{"compound": "otherwise H-covered Ge(001)-2×1", "system": "reaction Si2H5* → SiH* + SiH4(g) (elimination from an adsorbed fragment; the group's SiH3 leaves with one of its own H atoms) at the two atoms of one dimer (Ge-Si2H5 and Ge-H), 2.56 nm² cell", "method": "r²SCAN+rVV10", "remark": "not checked against measurements", "ΔE_rxn (separated products) [eV]": 1.99, "ΔE_rxn (adsorbed products, before desorption) [eV]": 1.75, "desorption energy of the volatile product [eV]": 0.24}
{"compound": "diamond cubic Si", "space_group": "Fd-3m, No. 227", "system": "substitutional Te atom, +2 charge state, excluding phonon scattering by free carriers", "method": "r²SCAN + T-matrix and Boltzmann transport", "remark": "this method missed its lab check on dopants that give free carriers", "κ_lat(300 K) at a defect concentration of 1×10¹⁷ cm⁻³ [W m⁻¹ K⁻¹]": 164, "lattice thermal conductivity at 300 K for a defect concentration of 1 × 10¹⁸ cm⁻³ [W m⁻¹ K⁻¹]": 157, "lattice heat conductivity for 1 × 10¹⁹ defects per cubic centimeter at 300 K [W m⁻¹ K⁻¹]": 129, "lattice thermal conductivity at 300 K for a defect concentration of 1 × 10²⁰ cm⁻³ [W m⁻¹ K⁻¹]": 69.1}
{"compound": "clean Si(001)-2x1", "system": "reaction SnCl2(g) → SnCl2* (addition to dangling bonds; the Sn atom bridges the two sites) at the two atoms of one dimer (bare Ge and bare Ge), surface cell area 2.36 nm²", "method": "r²SCAN+rVV10", "ΔE_ZPE of the product state, referenced to the separated reactants [eV]": 0.03}
{"compound": "monoclinic indium gallium zinc oxide (InGaZnO4)", "space_group": "P2/m, No. 10", "system": "Mg dopant on a Zn site complexed with a W dopant on an In site, Ga and Zn ordered in rows, charge +3, on the In site with 6 O at 2.15 to 2.21 Å, atom: Mg with 5 O at 1.95 to 2.12 Å, part of the defect", "method": "r2SCAN meta-GGA", "Mg Bader charge q (ground state) [e]": 1.68}
{"compound": "gas-phase reaction e + NbOBr → NbBr + O⁺ + 2e", "method": "PBE0-D3(BJ)//ωB97X-D3(BJ)", "remark": "not checked against measurements", "thermochemical onset at 0 K [eV]": 21.11}
{"compound": "wurtzite-type Al0.75Sc0.25N with lanthanum substituted on 8.33% of the cation sites", "system": "(0001) film, -2% biaxial strain, one Al32Sc12La4N48 SQS, single-domain", "method": "r2SCAN meta-GGA", "remark": "the same calculation in r2SCAN+rVV10 missed its lab check", "effective piezoelectric coefficient d33,f of a clamped film along the film normal [pm/V]": 7.01}
{"compound": "anion dissociation (RhF(CO)3⁻ → Rh(CO)3⁻ + F, gas phase)", "method": "ωB97M-V//ωB97X-D3(BJ)", "remark": "not checked against measurements", "E_diss at 0 K [eV]": 3.35}
{"compound": "rutile cell of 8 TiO2 formula units with substitution of 1 Al for Ti and 1 F for O", "system": "(110) film commensurately strained to a RuO2 substrate, minimum-energy configuration among those examined, Cm symmetry", "method": "DD-PBE0 on r²SCAN+rVV10 geometries", "remark": "not checked against measurements", "calculated band gap [eV]": 3.47}
{"compound": "one added water molecule (whole or as two hydroxyls) in amorphous In-Ga oxide (In:Ga = 1:1)", "system": "at a site beside a void where it rests at charge 0 as two hydroxyls, with O bonded to In at 2.12 Å, In at 2.17 Å, and O bonded to Ga at 1.99 Å, Ga at 2.09 Å, In at 2.27 Å, Fermi level at the conduction band minimum, against water vapour", "method": "HISS", "remark": "a learned potential made the glass; not checked against measurements, and a related check on crystals missed; without dispersion; one site in one model; includes a lasting rearrangement of the glass", "formation energy at charge 0 [eV]": -0.55}
{"compound": "gaseous SbFBr", "system": "name: bromofluoroantimony", "method": "CCSD(T)//ωB97X-D3(BJ)", "remark": "not checked against measurements", "vertical ionization energy [eV]": 8.34, "AIE [eV]": 8.28, "EA_vert [eV]": 1.51}
{"compound": "Pca2₁ ZrO2 with 12.5% Y on cation sites, compensated by vacancies on 3.12% of O sites", "system": "fully relaxed Zr28Y4O62 supercell, one special quasi-random structure", "method": "r²SCAN+rVV10", "remark": "a more distorted form of the stress-free polar phase is lower", "a-axis lattice parameter [Å]": 5.283, "cell parameter b [Å]": 5.101, "unit-cell dimension along the c axis [Å]": 5.153}
{"compound": "bare Ru(10-10) surface", "system": "reaction aniline → NHPh* + H* (by N-H scission), 0.92 nm² supercell, gas pressure 10 Pa", "method": "transition-state theory on r²SCAN+rVV10", "remark": "this method missed its lab check on sticking probabilities; its electronic state is in doubt; r2SCAN+rVV10's magnetism here may be an artefact; with estimated vibrations", "log10(r_net / s⁻¹) per site at 150 °C, competing reactions neglected": 3.5, "log10(r_net / s⁻¹) per site at 250 °C, competing reactions neglected": 4.3, "log10(r_net / s⁻¹) per site at 350 °C, competing reactions neglected": 4.3, "log10(r_net / s⁻¹) per site at 450 °C, competing reactions neglected": 4.3}
{"compound": "gaseous AsF", "method": "ωB97M-V//PBE0-D3(BJ)", "multiplicity of the most stable spin state": 3}
{"compound": "pyridine adsorbed on bare TiN(100)", "system": "undissociated, 0.86 molecules/nm²", "method": "r²SCAN+rVV10", "total Bader charge summed over the adsorbate atoms, net of nuclear charge [e]": -1.06, "adsorbate-induced work function change [eV]": 0.46}
{"compound": "scandium–bismuth neutral-atom pair in isolation", "system": "most stable electronic state found within the spin-unrestricted approach", "method": "scalar-relativistic Hartree-Fock", "remark": "unlike r2SCAN's", "net unpaired electron count at an internuclear distance of 1.8 Å": 2, "net unpaired electron count at an internuclear distance of 2 Å": 2}
{"compound": "bixbyite In2O3", "space_group": "Ia-3", "system": "N on O's site next to Si on In's site, charge 0, C1 symmetry, local vibrational mode: the 6th highest of 7 found about its light atoms, in a phonon gap", "method": "r2SCAN meta-GGA", "remark": "its lab check passed, but had no case like this; the structure may be metastable in r2SCAN", "harmonic wavenumber shift Δν for ¹⁵N-for-¹⁴N substitution at the defect's nitrogen atom [cm⁻¹]": -0.4, "harmonic vibrational frequency shift on substituting ³⁰Si for the defect's ²⁸Si [cm⁻¹]": -1.2, "harmonic isotopic shift on replacing ¹⁶O with ¹⁸O at a site 1.72 Å from the defect's Si [cm⁻¹]": -3.8}